Computed values

According to r2SCAN meta-GGA, LiAmCl4 (space group I41/a) has a closest Li–Cl contact distance of 2.40 Å and a closest Am–Cl contact distance of 2.82 Å.

At the r2SCAN meta-GGA level, BiSb3O9 (space group P21/m) shows a closest Sb–O contact distance of 1.88 Å and a closest Bi–O contact distance of 2.34 Å.

At the r²SCAN+rVV10 level, tetragonal Tl2PbSiTe4 (space group I-42m, No. 121) shows a closest Si–Te contact distance of 2.55 Å, a closest Pb–Te contact distance of 3.13 Å and a closest Tl–Te contact distance of 3.41 Å.

At the r2SCAN meta-GGA level, Ti4RhZn (space group P4/mmm) shows a closest Ti–Rh contact distance of 2.68 Å and a closest Ti–Zn contact distance of 2.74 Å.

At the r2SCAN meta-GGA level, Y2Pt6Ga (space group C2/m) shows a closest Pt–Ga contact distance of 2.48 Å and a closest Y–Pt contact distance of 2.96 Å.

At the r2SCAN meta-GGA level, hexagonal lanthanum aluminum germanide (LaAlGe) (space group P-6m2, No. 187) shows a closest Al–Ge contact distance of 2.48 Å and a closest La–Al contact distance of 3.33 Å.

At the r²SCAN+rVV10 level, orthorhombic RbAuTlSb (rubidium gold thallium antimonide) (space group Amm2, No. 38) shows a closest Au–Sb contact distance of 2.63 Å, a closest Au–Tl contact distance of 3.14 Å and a closest Rb–Au contact distance of 3.51 Å.

According to r2SCAN meta-GGA, rhombohedral Sc4Zn3Ge (scandium zinc germanide) (space group R-3m, No. 166) has a closest Sc–Zn contact distance of 2.77 Å and a closest Sc–Ge contact distance of 2.86 Å.

According to r2SCAN meta-GGA, cubic Fe-Rh-Ir-Ga compound FeRhIrGa (space group F-43m, No. 216) has a closest Fe–Ir contact distance of 2.60 Å, a closest Fe–Rh contact distance of 2.60 Å and a closest Rh–Ga contact distance of 2.60 Å.

At the r2SCAN meta-GGA level, SrYIn (space group P4/nmm) shows a closest Y–In contact distance of 3.14 Å and a closest Sr–In contact distance of 3.36 Å.

According to r2SCAN meta-GGA, orthorhombic Pd-Pt-Zn compound Pd2PtZn2 (space group Cmmm, No. 65) has a closest Pd–Zn contact distance of 2.57 Å and a closest Pt–Zn contact distance of 2.65 Å.

According to r²SCAN+rVV10, monoclinic Lu2BiGaS6 (lutetium bismuth gallium sulfide) (space group P2_1/m, No. 11) has a closest Ga–S contact distance of 2.22 Å, a closest Lu–S contact distance of 2.60 Å and a closest Bi–S contact distance of 2.65 Å.

At the r2SCAN meta-GGA level, tetragonal Mn-Rh-Cu-Al compound MnRh4CuAl2 (space group P4/mmm, No. 123) shows a closest Rh–Al contact distance of 2.57 Å, a closest Rh–Cu contact distance of 2.57 Å and a closest Mn–Rh contact distance of 2.59 Å.

At the r²SCAN+rVV10 level, orthorhombic RbLiUTe3 (rubidium lithium uranium telluride) (space group Cmcm, No. 63) shows a closest Li–Te contact distance of 2.72 Å, a closest U–Te contact distance of 3.07 Å and a closest Rb–Te contact distance of 3.64 Å.

At the r2SCAN meta-GGA level, orthorhombic Y4ZnGe3 (yttrium zinc germanide) (space group Pmm2, No. 25) shows a closest Zn–Ge contact distance of 2.58 Å, a smallest germanium–germanium separation d_min of 2.70 Å and a closest Y–Ge contact distance of 2.96 Å.

At the r²SCAN+rVV10 level, rhombohedral Ga-Al-Bi compound GaAlBi2 (space group R3m, No. 160) shows a closest Al–Bi contact distance of 2.74 Å and a closest Ga–Bi contact distance of 2.74 Å.